First-principles data

Formula & Symmetry & Case & Theory & Remark & Result \\
\hline
Mg3Sr & Fm-3m & - & DFT (r2SCAN) & - & calculated band gap 0.0 eV \\
tetragonal YRhNiB2C & #119 & - & DFT-PBEsol & - & phonon-limited resistivity at 300 K 14 μΩ cm \\
Al5P2As2Sb & Imm2 & - & r2SCAN0+SOC & - & calculated band gap 2.1 eV \\
BeTe & P42/mnm & -2% uniaxial strain along [110] & DFT (r2SCAN) & - & volume 24 Å³/atom \\
orthorhombic La2Pt2Hg & #71 & - & SevenNet-0 (machine-learned potential) & doubtful: it relaxed to a cell whose proportions differ from the given one's by over 8% & volume 25 Å³/atom \\
rhombohedral LiNbS3 & #161 & - & DFT (r2SCAN) & without LO-TO splitting & top optical phonon 453 cm-1 \\
trigonal Ta3Nb2CN4 & #156 & - & SevenNet-l3i5 (machine-learned potential) & without LO-TO splitting & top optical phonon 673 cm-1 \\
GaAl2B2N5 & R3m & - & mTASK & - & hole mass (harmonic mean over directions) 0.726 m_e \\
Ga3In2Bi5 & I-4m2 & +2.4% biaxial strain in the (100) plane & PET-OMat-S (machine-learned potential) & - & lowest optical phonon at the zone centre (negative if imaginary) 24.12 cm⁻¹ \\
monoclinic Ta10CoCu & #12 & - & EAM (force field) & - & volume 17 Å³/atom \\
Ti2NbCu & Fm-3m & - & optB86b-vdW & - & density of states within about 0.2 eV of the Fermi level 0.944 states/eV per atom; mean Fermi velocity 2.675 10⁵ m/s \\
Ag3Sc2InSe6 & C2/m & - & PET-OMat-S (machine-learned potential) & - & energy of formation -0.8 eV/atom \\